Simulation summary

HISS gives the (001) surface of SrAg2Te2 (C2/c) (10.1 Å film) an electron affinity (EA) of 2.8 eV.

HSE06 predicts that Y2Pd5Ge2 (P4/mmm) has a calculated band gap of 0.0 eV.